Relaxed structures from a DFT study of a Si vacancy near the interface of HfO2/SiO2 on Si(110)

They can include metastable forms and reference structures, such as a clean host or a free molecule. Learned potentials proposed many of the starting structures, and made any amorphous part.

A periodic cell (H4Hf34O130Si121, charge -1, net moment 1 μB), relaxed in r2SCAN:
289
Lattice="10.8885 0 0 0 11.549 0 -0.6497 0.8591 35.8661" pbc="T T T"
Si 2.326 5.859 0.219
Si 7.952 6.009 0.308
Si 6.63 7.979 0.31
Si 2.484 9.87 0.295
Si 6.691 3.967 0.376
Si 1.107 7.919 0.355
Si 7.826 10.044 0.371
Si 2.514 2.142 0.502
Si 1.165 0.224 0.63
Si 6.419 0.383 0.557
Si 8.033 2.049 0.55
Si 1.026 3.945 0.574
Si 3.842 5.966 2.13
Si 5.22 7.915 2.237
Si 5.269 4.067 2.297
Si 9.249 5.986 2.317
Si 10.638 7.928 2.319
Si 3.802 9.81 2.287
Si 9.245 9.869 2.307
Si 5.097 0.216 2.438
Si 3.835 2.183 2.434
Si 10.696 0.176 2.543
Si 9.35 2.096 2.463
Si 10.607 4.055 2.485
Si 2.489 5.989 4.158
Si 6.52 7.904 4.223
Si 6.534 0.192 4.298
Si 7.894 2.116 4.305
Si 6.559 4.068 4.259
Si 7.908 6 4.26
Si 1.097 7.905 4.252
Si 2.478 9.807 4.277
Si 7.903 9.823 4.251
Si 1.143 0.19 4.445
Si 2.447 2.159 4.351
Si 1.105 4.088 4.357
Si 3.8 5.984 6.141
Si 5.165 0.207 6.216
Si 9.267 2.122 6.232
Si 5.169 4.061 6.16
Si 9.269 6.004 6.189
Si 5.167 7.896 6.159
Si 10.642 7.912 6.191
Si 3.814 9.823 6.236
Si 9.257 9.826 6.191
Si 3.804 2.13 6.275
Si 10.614 4.066 6.27
Si 10.634 0.199 6.356
Si 6.574 4.076 8.033
Si 6.514 0.212 8.133
Si 2.444 5.972 8.108
Si 7.91 6.003 8.104
Si 1.097 7.917 8.126
Si 6.482 7.895 8.096
Si 7.838 9.813 8.075
Si 2.43 2.111 8.231
Si 7.906 2.133 8.154
Si 1.096 4.048 8.194
Si 2.451 9.842 8.196
Si 1.053 11.731 8.351
Si 5.231 4.057 9.925
Si 9.323 5.958 9.999
Si 5.057 7.928 9.993
Si 10.591 7.933 10.023
Si 9.162 9.816 9.99
Si 9.289 2.113 10.078
Si 3.854 2.164 10.117
Si 3.798 5.95 10.052
Si 5.135 11.739 10.052
Si 10.675 4.031 10.158
Si 3.682 9.876 10.223
Si 10.522 11.689 10.298
Si 6.681 3.98 11.768
Si 6.524 7.82 11.783
Si 7.922 5.946 11.852
Si 1.123 8.001 11.895
Si 7.8 9.766 11.903
Si 6.523 11.794 11.924
Si 7.999 2.06 12.02
Si 2.426 6.116 12.007
Si 2.994 2.824 12.23
Si 1.068 4.169 12.184
Si 2.181 10.084 12.163
Si -0.02 11.456 12.74
Si 4.948 4.06 13.239
Si 9.416 9.642 13.597
Si 5.049 0.383 13.742
Si -0.233 7.678 13.745
Si 5.296 8.011 13.719
Si 9.177 5.86 13.816
Si 3.947 6.064 13.825
Si 3.951 9.882 13.754
Si 9.384 1.687 13.943
Si 10.445 3.886 14.091
Si 3.11 1.642 14.167
O 1.977 0.573 14.702
O 5.312 3.655 14.845
O 6.352 8.405 14.931
H 5.839 0.537 14.963
H 8.241 6.057 14.964
O 8.762 9.532 15.143
O 0.657 7.717 15.18
O 8.429 1.297 15.297
O 3.443 5.433 15.311
O 3.013 2.734 15.415
O 3.776 9.711 15.415
O 0.241 4.169 15.608
Si 4.013 3.966 15.805
Si 7.334 9.264 15.876
O 0.647 10.251 15.875
Si 1.479 11.614 16.134
O 6.872 10.778 16.245
Si 0.849 8.729 16.406
Si 7.75 0.56 16.584
O 0.584 1.143 16.896
Si 3.393 9.82 16.949
Si -0.057 4.46 17.146
O 2.29 8.632 17.166
O 2.691 11.271 17.162
O 7.331 8.436 17.269
O 4.231 3.943 17.399
O 9.527 5.408 17.378
O 6.712 1.487 17.466
O -0.236 8.473 17.576
O 8.915 11.642 17.625
O 1.19 5.188 17.9
O 10.484 3.137 18.015
O 4.551 9.748 18.08
Si 0.563 1.89 18.312
O 7.138 5.878 18.618
Si 8.731 5.763 18.712
O 2.008 2.314 18.946
Si 6.613 1.82 19.055
Hf 6.924 7.934 19.094
Si 10.513 8.111 19.123
O 9.056 7.345 19.152
Hf 3.722 3.72 19.285
O 7.411 3.172 19.35
Si 1.347 5.601 19.483
Hf 9.19 11.144 19.477
O 0 0.971 19.571
O 5.093 2.067 19.69
O 0.716 7.088 19.706
O 4.852 7.855 19.689
Si 4.271 9.414 19.657
O 2.929 5.595 19.77
O 7.756 9.625 19.824
O 7.321 0.61 19.928
O 10.419 9.464 20.012
O 9.057 5.005 20.104
O 2.775 9.741 20.118
O 0.641 4.509 20.435
O 5.082 4.754 20.504
Hf 7.066 4.546 20.727
O 5.267 10.113 20.719
Hf 1.682 1.444 21.019
O 6.777 6.7 20.999
O 3.055 2.943 21.085
Hf 4.569 6.614 21.413
O 9.083 11.307 21.525
Hf 6.962 10.751 21.552
O 3.245 12.011 21.73
Hf 4.655 2.099 21.927
Hf 10.174 4.685 21.909
O 3.154 7.942 22.021
O 0.784 11.184 21.973
O 6.455 3.049 22.054
O 9.632 7.411 22.085
Hf 2.546 9.982 22.12
Hf 10.053 9.416 22.211
O 8.143 5.013 22.545
O 7.855 9.193 22.537
O 5.722 12.003 22.596
O 9.519 2.875 22.65
O 1.084 2.138 22.787
O 3.46 5.56 22.801
Hf 7.8 7.118 22.786
O 1.006 8.772 22.939
O 0.597 5.535 23.011
O 5.672 7.394 23.096
Hf 10.192 0.872 23.195
Hf 1.851 6.977 23.455
O 3.812 2.861 23.691
Hf 7.654 2.919 23.734
O 3.849 10.022 23.734
O 8.306 0.994 23.897
O 9.829 10.479 23.873
O 6.028 4.683 24.432
Hf 4.062 4.792 24.52
Hf 4.937 8.492 24.604
O 6.351 10.131 24.605
Hf 5.032 11.685 24.553
Hf 1.95 2.27 24.716
O 6.108 1.878 24.78
O 8.377 6.761 24.752
O 3.381 7.137 24.84
O 0.233 1.13 24.989
O 3.18 0.757 25.245
O 2.121 4.249 25.256
O 0.72 6.803 25.372
Hf 8.335 10.544 25.398
O 8.009 3.527 25.641
Hf 7.193 5.456 25.998
O 5.904 7.084 25.995
O 9.795 9.246 26.021
Hf 9.838 7.357 26.127
O 8.905 12.035 26.489
O 3.924 5.403 26.634
O 4.55 9.24 26.58
O 5.321 11.806 26.625
Hf 6.492 2.347 26.726
Hf 1.786 5.655 26.79
O 1.628 2.036 26.874
O 7.41 9.806 27.049
Hf -0.068 12.062 27.044
O 4.434 2.561 27.169
O 8.615 6.14 27.325
Hf 3.29 0.788 27.4
O 6.263 4.281 27.382
Hf 4.477 7.338 27.439
O 1.764 10.832 27.373
O 0.173 4.669 27.569
O 2.463 7.536 27.607
Hf 5.771 10.198 27.906
O -0.118 7.425 28.005
Hf 1.132 9.039 28.271
Hf 4.436 4.17 28.413
O 6.821 1.683 28.53
O -0.404 1.752 28.479
O 2.494 4.538 28.465
O -0.479 10.462 28.496
Hf 1.06 3.04 28.699
O 5.359 8.503 28.93
Hf 9.786 5.67 28.983
O 4.921 6.056 29.01
O 4.323 11.43 29.006
O 2.644 1.811 29.257
O 8.025 11.299 29.62
O 8.26 4.616 29.721
Si 9.491 10.637 29.832
Si 7.305 1.164 29.968
O 0.205 4.328 30.137
O 1.721 8.966 30.09
O 4.673 3.277 30.316
O 9.162 9.166 30.316
Hf 4.1 1.122 30.598
O 8.341 2.186 30.644
O 9.74 6.744 30.647
Hf 5.342 7.21 30.629
O 6.029 0.903 30.918
O -0.529 11.476 30.9
O 7.211 7.507 31.035
Si 8.161 3.742 31.073
Si 8.767 7.893 31.205
O 3.97 8.384 31.372
Si 2.377 8.483 31.512
O 0.396 2.302 31.657
Si 0.041 3.891 31.713
Si 5.166 4.034 31.722
O 4.803 5.583 31.693
O 6.769 3.895 31.873
O 1.761 7.045 31.931
O 9.376 4.094 32.108
O 3.262 11.781 32.139
Si -0.267 0.892 32.156
O 1.081 4.66 32.678
O 8.966 8.338 32.748
O 1.99 9.513 32.684
O 4.386 3.106 32.827
O 9.246 1.12 32.97
O 0.82 11.775 33.129
Si 1.24 6.201 33.202
Si 2.251 11.032 33.168
O -0.243 6.615 33.667
Si 9.529 7.685 34.098
Si 8.898 1.147 34.544
Si 4.294 3.066 34.465
O 2.209 6.421 34.502
O 2.696 10.954 34.737
O 8.082 2.495 34.95
O 8.354 6.916 34.898
O 8.09 11.332 34.912
O 4.971 1.695 35.018
O 2.752 3.079 34.957
O 5.062 4.418 34.953
H 5.077 8.812 34.983
O 10.214 8.841 35
O -0.586 1.222 35.301
H -0.564 4.634 35.295

A periodic cell (H4Hf34O130Si121), relaxed in r2SCAN:
289
Lattice="10.8885 0 0 0 11.549 0 -0.6497 0.8591 35.8661" pbc="T T T"
Si 2.307 5.866 0.217
Si 7.934 6.018 0.306
Si 6.609 7.987 0.313
Si 2.471 9.876 0.292
Si 6.675 3.975 0.378
Si 1.091 7.927 0.353
Si 7.801 10.052 0.369
Si 2.493 2.15 0.498
Si 1.151 0.228 0.635
Si 6.399 0.394 0.561
Si 8.016 2.055 0.551
Si 1.006 3.954 0.576
Si 3.821 5.974 2.132
Si 5.199 7.922 2.241
Si 5.248 4.075 2.299
Si 9.231 5.996 2.317
Si 10.619 7.937 2.318
Si 3.782 9.818 2.291
Si 9.226 9.878 2.305
Si 5.074 0.226 2.443
Si 3.811 2.192 2.435
Si 9.333 2.103 2.464
Si 10.587 4.065 2.488
Si 10.679 0.184 2.552
Si 2.467 5.998 4.158
Si 6.499 7.913 4.226
Si 7.881 9.831 4.248
Si 6.513 0.201 4.3
Si 7.872 2.124 4.303
Si 6.538 4.077 4.258
Si 7.886 6.009 4.259
Si 1.076 7.913 4.252
Si 2.455 9.815 4.279
Si 2.422 2.17 4.353
Si 1.081 4.101 4.363
Si 1.123 0.198 4.456
Si 3.778 5.991 6.141
Si 5.142 0.216 6.215
Si 9.242 2.131 6.232
Si 5.147 4.069 6.158
Si 9.236 6.02 6.194
Si 5.142 7.904 6.16
Si 10.621 7.919 6.191
Si 3.793 9.832 6.236
Si 9.233 9.832 6.189
Si 3.783 2.14 6.272
Si 10.584 4.079 6.276
Si 10.604 0.207 6.362
Si 6.553 4.089 8.028
Si 6.485 0.219 8.136
Si 7.877 2.143 8.148
Si 2.427 5.975 8.109
Si 7.876 6.023 8.113
Si 1.075 7.919 8.127
Si 6.437 7.918 8.11
Si 7.808 9.821 8.068
Si 2.414 2.123 8.229
Si 1.074 4.054 8.193
Si 2.421 9.848 8.193
Si 1.039 11.742 8.351
Si 5.231 4.062 9.928
Si 9.3 5.961 9.997
Si 5.006 7.948 10.015
Si 10.565 7.936 10.017
Si 9.122 9.809 9.991
Si 9.259 2.129 10.07
Si 3.839 2.181 10.111
Si 3.782 5.952 10.052
Si 5.112 11.754 10.061
Si 10.658 4.04 10.156
Si 3.624 9.918 10.234
Si 10.475 11.693 10.283
Si 6.673 3.976 11.781
Si 6.496 7.807 11.781
Si 7.909 5.941 11.854
Si 1.078 7.968 11.904
Si 7.762 9.757 11.905
Si 6.49 11.784 11.943
Si 7.977 2.038 12.013
Si 2.428 6.115 12.007
Si 2.989 2.83 12.225
Si 1.067 4.178 12.175
Si 2.134 10.039 12.259
Si -0.048 11.359 12.687
Si 4.934 4.062 13.24
Si 9.389 9.567 13.585
Si 5.292 8.007 13.723
Si 5.029 0.4 13.769
Si 9.142 5.825 13.83
Si 3.935 6.069 13.836
Si -0.245 7.62 13.767
Si 3.952 9.889 13.796
Si 9.436 1.692 13.895
Si 10.474 3.892 14.098
Si 3.084 1.652 14.168
O 1.939 0.582 14.671
O 5.288 3.647 14.837
O 6.363 8.41 14.908
H 5.816 0.553 14.993
H 8.207 6.004 14.979
O 8.775 9.5 15.136
O 8.537 1.204 15.232
O 0.644 7.702 15.189
O 3.425 5.428 15.305
O 2.986 2.74 15.41
O 3.821 9.683 15.441
O 0.252 4.173 15.605
Si 3.997 3.963 15.811
O 0.654 10.24 15.84
Si 7.339 9.255 15.88
Si 1.468 11.612 16.119
O 6.902 10.785 16.204
Si 0.842 8.728 16.409
Si 7.818 0.537 16.561
O 0.583 1.142 16.883
Si 3.395 9.819 16.966
O 2.696 11.276 17.124
Si -0.05 4.459 17.153
O 2.286 8.636 17.16
O 7.32 8.434 17.264
O 6.802 1.504 17.423
O 4.235 3.939 17.39
O 9.532 5.404 17.366
O -0.238 8.489 17.578
O 8.967 11.6 17.596
O 1.199 5.189 17.89
O 10.492 3.128 18.001
O 4.551 9.76 18.09
Si 0.576 1.884 18.308
O 7.146 5.88 18.603
Si 8.737 5.761 18.706
O 2.02 2.307 18.933
Si 6.646 1.824 19.024
O 9.066 7.342 19.142
Hf 6.929 7.927 19.109
Si 10.521 8.108 19.127
O 7.435 3.177 19.334
Hf 3.744 3.712 19.29
Si 1.362 5.596 19.478
Hf 9.204 11.133 19.474
O 0.012 0.961 19.56
O 5.121 2.064 19.648
O 0.731 7.085 19.691
O 4.859 7.855 19.687
Si 4.282 9.415 19.669
O 2.942 5.587 19.758
O 7.772 9.62 19.813
O 7.342 0.603 19.892
O 10.433 9.46 20.015
O 9.069 5.004 20.095
O 2.785 9.747 20.122
O 0.652 4.503 20.424
O 5.097 4.752 20.5
Hf 7.08 4.54 20.724
O 5.288 10.11 20.719
Hf 1.694 1.433 21.02
O 6.793 6.701 20.988
O 3.076 2.93 21.071
Hf 4.58 6.614 21.42
O 9.095 11.308 21.515
Hf 6.98 10.755 21.554
O 3.258 12.007 21.735
Hf 4.67 2.097 21.936
Hf 10.186 4.682 21.905
O 6.472 3.042 22.044
O 3.163 7.94 22.017
O 0.794 11.181 21.971
O 9.645 7.412 22.081
Hf 2.556 9.978 22.131
Hf 10.067 9.416 22.215
O 8.155 5.014 22.536
O 7.864 9.192 22.525
O 9.532 2.877 22.649
O 5.737 11.999 22.594
O 1.098 2.136 22.779
O 3.472 5.555 22.796
Hf 7.815 7.116 22.785
O 1.018 8.771 22.945
O 0.611 5.53 23.003
O 5.686 7.389 23.09
Hf 10.201 0.875 23.198
Hf 1.859 6.973 23.458
O 3.827 2.859 23.682
Hf 7.664 2.919 23.735
O 3.862 10.017 23.736
O 8.314 0.996 23.889
O 9.832 10.48 23.871
O 6.041 4.68 24.426
Hf 4.075 4.797 24.522
Hf 4.955 8.487 24.608
O 6.365 10.125 24.605
Hf 5.045 11.681 24.557
Hf 1.961 2.269 24.716
O 8.388 6.763 24.748
O 6.118 1.876 24.778
O 3.397 7.127 24.834
O 0.243 1.133 24.986
O 3.192 0.758 25.242
O 2.136 4.248 25.253
O 0.731 6.8 25.369
Hf 8.345 10.537 25.409
O 8.02 3.525 25.64
Hf 7.205 5.453 26
O 5.914 7.08 25.994
O 9.81 9.246 26.023
Hf 9.85 7.355 26.128
O 8.913 12.036 26.487
O 3.934 5.402 26.635
O 4.563 9.237 26.578
O 5.333 11.803 26.625
Hf 6.502 2.343 26.728
Hf 1.796 5.653 26.791
O 1.636 2.035 26.872
Hf -0.06 12.063 27.046
O 7.42 9.8 27.055
O 4.444 2.559 27.168
O 8.625 6.138 27.322
Hf 3.298 0.788 27.4
O 6.272 4.278 27.38
Hf 4.485 7.336 27.441
O 1.771 10.833 27.372
O 0.182 4.669 27.57
O 2.472 7.535 27.605
Hf 5.779 10.196 27.909
O -0.109 7.424 28.006
Hf 1.139 9.04 28.272
Hf 4.446 4.168 28.412
O 6.826 1.684 28.534
O -0.395 1.752 28.481
O 2.504 4.536 28.464
O -0.47 10.467 28.501
Hf 1.068 3.042 28.698
O 5.357 8.505 28.933
Hf 9.793 5.669 28.985
O 4.93 6.055 29.011
O 4.329 11.429 29.006
O 2.65 1.809 29.256
O 8.031 11.299 29.625
O 8.265 4.616 29.722
Si 9.498 10.639 29.836
Si 7.309 1.164 29.972
O 0.211 4.325 30.14
O 1.727 8.968 30.092
O 4.674 3.275 30.319
O 9.172 9.167 30.317
Hf 4.103 1.12 30.596
Hf 5.343 7.212 30.63
O 8.344 2.187 30.65
O 9.744 6.742 30.651
O 6.031 0.903 30.922
O -0.527 11.476 30.911
O 7.212 7.509 31.032
Si 8.161 3.745 31.073
Si 8.769 7.893 31.201
O 3.971 8.383 31.382
Si 2.378 8.489 31.516
O 0.396 2.305 31.672
Si 0.039 3.894 31.716
Si 5.167 4.037 31.721
O 4.803 5.585 31.696
O 6.769 3.896 31.876
O 1.755 7.055 31.941
O 9.375 4.098 32.111
O 3.259 11.793 32.147
Si -0.269 0.895 32.164
O 1.073 4.667 32.687
O 8.96 8.339 32.747
O 1.989 9.52 32.688
O 4.382 3.115 32.832
O 9.243 1.123 32.978
O 0.814 11.781 33.148
Si 1.233 6.208 33.205
Si 2.247 11.04 33.17
O -0.245 6.623 33.688
Si 9.518 7.692 34.098
Si 8.878 1.149 34.545
Si 4.278 3.078 34.464
O 2.201 6.424 34.511
O 2.69 10.958 34.745
O 8.341 6.925 34.904
O 8.06 11.338 34.911
O 4.949 1.707 35.029
O 8.065 2.499 34.955
O 2.735 3.091 34.96
O 5.042 4.428 34.964
H 5.047 8.819 34.994
O 10.193 8.851 35.008
O -0.62 1.213 35.329
H -0.595 4.642 35.307

A periodic cell (H4Hf34O130Si121, charge -2), relaxed in r2SCAN:
289
Lattice="10.8885 0 0 0 11.549 0 -0.6497 0.8591 35.8661" pbc="T T T"
Si 2.346 5.857 0.218
Si 7.969 6.001 0.31
Si 6.652 7.975 0.302
Si 2.496 9.867 0.296
Si 6.706 3.961 0.37
Si 1.123 7.914 0.356
Si 7.852 10.039 0.369
Si 6.44 0.376 0.55
Si 8.05 2.045 0.542
Si 2.535 2.137 0.504
Si 1.176 0.226 0.611
Si 1.048 3.942 0.57
Si 3.863 5.963 2.124
Si 5.242 7.911 2.228
Si 5.29 4.064 2.291
Si 9.267 5.978 2.316
Si 10.656 7.921 2.318
Si 3.822 9.805 2.28
Si 9.264 9.862 2.304
Si 5.12 0.21 2.431
Si 3.86 2.177 2.429
Si 10.712 0.171 2.515
Si 9.365 2.09 2.453
Si 10.626 4.048 2.478
Si 2.51 5.982 4.157
Si 6.54 7.899 4.218
Si 6.554 0.187 4.294
Si 7.915 2.111 4.302
Si 2.471 2.152 4.342
Si 1.127 4.079 4.349
Si 6.579 4.062 4.257
Si 7.929 5.994 4.261
Si 1.119 7.899 4.252
Si 2.499 9.802 4.269
Si 7.923 9.816 4.251
Si 1.162 0.187 4.412
Si 3.822 5.978 6.141
Si 5.189 0.201 6.215
Si 9.291 2.114 6.225
Si 5.192 4.054 6.162
Si 9.296 5.994 6.187
Si 5.19 7.889 6.154
Si 10.662 7.907 6.191
Si 3.836 9.816 6.23
Si 9.279 9.824 6.191
Si 10.663 0.194 6.322
Si 3.825 2.124 6.272
Si 10.64 4.057 6.263
Si 6.599 4.061 8.038
Si 6.541 0.208 8.132
Si 2.464 5.968 8.106
Si 7.936 5.99 8.101
Si 1.119 7.914 8.124
Si 6.515 7.885 8.087
Si 7.87 9.81 8.084
Si 2.445 2.099 8.223
Si 7.944 2.12 8.161
Si 1.117 4.042 8.194
Si 2.476 9.84 8.188
Si 1.062 11.722 8.311
Si 5.242 4.047 9.928
Si 9.345 5.951 10
Si 5.092 7.919 9.981
Si 10.613 7.928 10.024
Si 9.207 9.828 9.988
Si 5.158 11.732 10.046
Si 9.335 2.08 10.081
Si 3.864 2.151 10.117
Si 3.819 5.949 10.053
Si 10.693 4.018 10.16
Si 3.72 9.858 10.213
Si 10.608 11.672 10.285
Si 6.706 3.965 11.762
Si 6.553 7.833 11.781
Si 7.933 5.945 11.85
Si 1.152 8.028 11.89
Si 7.842 9.777 11.905
Si 6.557 11.8 11.912
Si 8.047 2.058 12.032
Si 2.43 6.121 12.007
Si 2.196 10.126 12.094
Si 3 2.823 12.232
Si 1.073 4.165 12.193
Si 0.005 11.532 12.778
Si 4.972 4.051 13.239
Si 9.435 9.714 13.625
Si 5.063 0.37 13.72
Si -0.23 7.728 13.729
Si 5.298 8.015 13.708
Si 3.943 9.881 13.717
Si 9.206 5.882 13.802
Si 3.965 6.059 13.811
Si 9.353 1.663 14.011
Si 10.425 3.873 14.081
Si 3.128 1.637 14.165
O 1.998 0.575 14.725
O 5.335 3.659 14.857
O 6.335 8.401 14.946
H 5.839 0.504 14.951
H 8.271 6.088 14.952
O 0.662 7.726 15.176
O 8.753 9.534 15.169
O 3.464 5.438 15.311
O 8.332 1.385 15.371
O 3.035 2.732 15.419
O 3.753 9.733 15.395
O 0.233 4.17 15.61
Si 4.028 3.97 15.8
Si 7.321 9.266 15.875
O 0.644 10.257 15.899
Si 1.484 11.617 16.145
O 6.846 10.769 16.274
Si 0.854 8.729 16.402
Si 7.684 0.575 16.609
O 0.578 1.137 16.914
Si 3.393 9.824 16.932
Si -0.065 4.46 17.141
O 2.296 8.631 17.167
O 2.688 11.269 17.183
O 7.318 8.435 17.277
O 4.223 3.949 17.408
O 9.523 5.413 17.391
O 6.623 1.46 17.511
O -0.229 8.466 17.581
O 8.86 11.671 17.657
O 1.181 5.186 17.912
O 10.475 3.144 18.026
O 4.546 9.742 18.077
Si 0.547 1.894 18.317
O 7.128 5.874 18.635
Si 8.723 5.767 18.718
O 1.993 2.317 18.96
Si 6.577 1.814 19.086
Hf 6.912 7.938 19.087
Si 10.503 8.114 19.123
O 9.043 7.349 19.159
Hf 3.698 3.725 19.281
O 7.385 3.164 19.365
Si 1.331 5.604 19.49
Hf 9.172 11.153 19.487
O -0.018 0.981 19.585
Si 4.254 9.413 19.649
O 5.061 2.07 19.725
O 0.697 7.089 19.724
O 4.838 7.854 19.694
O 2.913 5.602 19.786
O 7.736 9.628 19.839
O 7.296 0.615 19.967
O 10.401 9.466 20.017
O 9.042 5.006 20.113
O 2.758 9.738 20.117
O 0.628 4.511 20.447
O 5.065 4.754 20.506
Hf 7.05 4.549 20.729
O 5.241 10.111 20.726
Hf 1.665 1.455 21.02
O 6.756 6.698 21.012
O 3.032 2.955 21.1
Hf 4.551 6.612 21.405
O 9.067 11.303 21.54
Hf 6.939 10.745 21.557
O 3.226 12.015 21.73
Hf 4.635 2.104 21.924
Hf 10.158 4.687 21.914
O 3.138 7.943 22.026
O 0.769 11.187 21.978
O 6.434 3.055 22.065
O 9.613 7.408 22.091
Hf 2.53 9.984 22.113
Hf 10.034 9.415 22.213
O 8.127 5.01 22.553
O 7.842 9.192 22.553
O 5.701 12.006 22.601
O 9.502 2.873 22.652
O 1.065 2.141 22.795
O 3.443 5.562 22.806
Hf 7.78 7.116 22.79
O 0.99 8.772 22.937
O 0.579 5.538 23.019
O 5.654 7.396 23.102
Hf 10.178 0.87 23.194
Hf 1.836 6.98 23.454
O 3.793 2.865 23.702
Hf 7.639 2.918 23.735
O 3.83 10.026 23.734
O 8.292 0.992 23.905
O 9.822 10.48 23.88
O 6.01 4.685 24.44
Hf 4.044 4.792 24.52
Hf 4.916 8.495 24.602
O 6.331 10.135 24.606
Hf 5.012 11.688 24.551
Hf 1.933 2.274 24.718
O 6.093 1.879 24.784
O 8.363 6.752 24.756
O 3.362 7.143 24.846
O 0.219 1.132 24.993
O 3.161 0.759 25.247
O 2.103 4.253 25.261
O 0.706 6.806 25.376
Hf 8.319 10.549 25.391
O 7.993 3.528 25.643
Hf 7.177 5.457 26.002
O 5.891 7.088 25.998
O 9.767 9.239 26.018
Hf 9.822 7.353 26.128
O 8.895 12.033 26.49
O 3.91 5.405 26.636
O 4.533 9.243 26.582
O 5.299 11.809 26.625
Hf 6.477 2.348 26.727
Hf 1.771 5.658 26.791
O 1.617 2.039 26.878
O 7.393 9.818 27.047
Hf -0.08 12.065 27.043
O 4.421 2.565 27.172
O 8.6 6.14 27.33
Hf 3.277 0.792 27.402
O 6.251 4.28 27.39
Hf 4.465 7.34 27.438
O 1.754 10.834 27.374
O 0.16 4.669 27.569
O 2.451 7.537 27.607
Hf 5.754 10.202 27.904
O -0.129 7.425 28.005
Hf 1.123 9.039 28.27
Hf 4.422 4.174 28.415
O 6.816 1.667 28.522
O -0.417 1.755 28.477
O 2.48 4.541 28.468
O -0.49 10.46 28.486
Hf 1.049 3.04 28.703
O 5.352 8.504 28.927
Hf 9.777 5.672 28.985
O 4.909 6.06 29.01
O 4.312 11.434 29.008
O 2.635 1.816 29.261
O 8.023 11.294 29.628
O 8.252 4.618 29.723
Si 9.491 10.637 29.83
Si 7.301 1.161 29.965
O 0.196 4.334 30.134
O 1.718 8.963 30.085
O 4.673 3.281 30.313
O 9.175 9.166 30.319
Hf 4.095 1.127 30.601
O 8.336 2.188 30.633
O 9.733 6.743 30.649
Hf 5.34 7.211 30.628
O 6.025 0.904 30.915
O -0.517 11.479 30.883
O 7.208 7.52 31.027
Si 8.158 3.741 31.073
Si 8.767 7.897 31.21
O 3.969 8.388 31.365
Si 2.375 8.479 31.507
O 0.397 2.303 31.64
Si 0.04 3.892 31.711
Si 5.166 4.032 31.724
O 4.807 5.583 31.691
O 6.768 3.893 31.874
O 1.77 7.035 31.917
Si -0.262 0.892 32.146
O 9.375 4.089 32.106
O 3.268 11.768 32.131
O 1.086 4.656 32.669
O 1.984 9.507 32.676
O 4.387 3.096 32.819
O 8.961 8.339 32.751
O 9.248 1.113 32.951
O 0.83 11.775 33.11
Si 1.247 6.199 33.197
Si 2.255 11.024 33.165
O -0.239 6.615 33.64
Si 9.539 7.682 34.098
Si 8.918 1.149 34.535
Si 4.309 3.058 34.464
O 2.217 6.423 34.489
O 2.703 10.947 34.727
O 8.097 2.493 34.934
O 2.767 3.072 34.95
O 5.082 4.411 34.938
O 8.371 6.905 34.894
O 8.126 11.329 34.912
O 4.991 1.686 35.005
H 5.108 8.806 34.968
O 10.236 8.835 34.99
O -0.548 1.244 35.254
H -0.53 4.631 35.28
